Calculated properties

HSE gives pyrite-type S2Zn (remark: doubtful: it includes the strain energy of another functional's geometry) an energy of formation of -0.47 eV/atom. TM gives TiSi2C3 (P3m1) an energy of formation of -0.18 eV/atom. MACE-MPA-0 (machine-learned potential) gives Cu5Ru (Cmmm) an energy of formation of 0.18 eV/atom. TM gives Sr8RuIr3 (Pm-3m) an energy of formation of 0.28 eV/atom. LDA gives BiGaMg (F-43m) an energy of formation of -0.04 eV/atom. OFR2 gives Ba2O4Ta (I4/mmm) an energy of formation of -2.93 eV/atom. GGA-PBEsol gives In2Ge2ScGaS6 (C2) an energy of formation of -0.66 eV/atom. rVV10 gives O4PbSr3 (Amm2) an energy of formation of -2.55 eV/atom. r²SCAN+SOC predicts that Cu3GeLa2 (Pmm2) has an energy of formation of -0.42 eV/atom. BEEF-vdW predicts that AlSnY6 (P4/mmm) has an energy of formation of -0.30 eV/atom. vdW-DF gives AgMgY2 (P4mm) (remark: doubtful: it includes the strain energy of another functional's geometry) an energy of formation of -0.14 eV/atom. LDA predicts that Rh3Ti2Y (P4/mmm) has an energy of formation of -0.77 eV/atom. PET-OMat-S (machine-learned potential) predicts that IrMgZn2 (I-4m2) has an energy of formation of -0.27 eV/atom. LDA predicts that Mg4OP2 (I4/mmm) has an energy of formation of -1.30 eV/atom. SCAN+rVV10 predicts that IPb2Sb (R-3m) has an energy of formation of -0.36 eV/atom. LDA predicts that Pb3SnTe4 (P4/mmm) (remark: doubtful: it includes the strain energy of another functional's geometry) has an energy of formation of -0.31 eV/atom.